beta-silicon nitride, vanadium atom occupying a Si lattice site, charge 0, spin 1/2, about Cs symmetry, nucleus: V with 4 N at 1.84 to 1.87 Å, part of the defect and with the most spin by DFT-HSE06 (remark: transition-metal guests' couplings missed their lab check; the orbital term is left out, and may be large) => ⁵¹V anisotropic hyperfine coupling constant b (A_∥ = A_iso + 2b) 98.8 MHz